* YIn2N3 (space group Immm), on the lattice of YSc2N3: PET-OMAD-S (machine-learned potential) shear modulus (VRH average) 113.6 GPa, VRH-averaged elastic modulus E 292.3 GPa, Poisson's ratio (Voigt–Reuss–Hill average) 0.286, polycrystalline longitudinal elastic wave velocity v_l 6.816 km s⁻¹, v_t (polycrystal) 3.729 km s⁻¹, elastic Debye temperature θ_D 537.5 K
* ordered In0.75Ga0.25Se (space group P3m1): MACE-MPA-0+D3(BJ) (machine-learned potential) elastic constant C44 8.88 GPa
* orthorhombic CuO2Sr: PBE+D3(BJ) electronic DOS in a window of about ±0.2 eV centered on the Fermi energy 0.178 states/eV per atom
* Bi2Sb2SeTe5 (space group Cm): DFT-LDA (remark: doubtful) electronic DOS in a window of about ±0.2 eV centered on the Fermi energy 0.063 states/eV per atom
* TaW2CN2 (space group Amm2), on the lattice of VW2CN2: DFT (PBEsol) electronic DOS in a window of about ±0.2 eV centered on the Fermi energy 0.306 states/eV per atom
* ordered In0.25Ga0.75P (space group Pm): DFT (PBE) hole effective mass (harmonic mean over directions) 0.216 m_0
* sodium hydroxide (space group R3m), +2.25% shear strain between [0001] and [11-20]: PET-OMat-S (machine-learned potential) strain energy per atom 0.375 meV/atom, σ_shear 0.507 GPa
* NbS8W3 (space group P-6m2), +2.4% biaxial strain in the (0001) plane: revPBE calculated band gap 0.00 eV
* zincblende cadmium sulfide (space group F-43m), +3% biaxial strain in the (001) plane: r²SCAN+D4 lowest optical phonon frequency at Γ (imaginary shown as negative) 215.9 cm⁻¹, average high-frequency dielectric constant 5.532, mean long-wavelength refractive index 2.352; vs lab value: unstrained CdS (hawleyite, F-43m): refractive index = 2.5 (at 589 nm); unstrained CdS (zincblende, F-43m): electronic permittivity = 5.27
* SrIn2As2 (space group P63/mmc), -1.2% uniaxial strain along [11-20]: HSE06 hybrid DFT calculated band gap 0.29 eV
* tin telluride (space group P63/mmc), started as wurtzite: AM05 (remark: doubtful: it includes the strain energy of another functional's geometry) energy difference ΔE vs. the rock salt (B1) structure 139.4 meV/atom
* fluorite-type cobalt disilicide, +0.5% uniaxial strain along [111]: PET-OMAD-S (machine-learned potential) strain energy per atom 0.198 meV/atom, uniaxial stress (tension positive) 1.171 GPa
* GeLi4Mg2O8Si (space group Pm), on the lattice of Li4Cd2SiGeO8: r2SCAN meta-GGA calculated E_g^dir 4.628 eV
* O8Si3Ti (space group C2/m): HSE06 hybrid DFT calculated band gap 3.51 eV
* Cd3HgTe4 (space group Cm), -1% biaxial strain in the (010) plane: DFT (PBEsol) unit-cell parameter a 16.85 Å, b-axis lattice constant 4.642 Å, c-axis lattice parameter 7.863 Å, calculated density 6.397 g/cm3, mean nearest-neighbor separation 2.801 Å, shortest center-to-vertex distance in the Te coordination polyhedron 2.798 Å
* Hf2S4Se2Zr (space group P3m1): r²SCAN+rVV10 hole effective mass (harmonic mean over directions) 0.333 m_0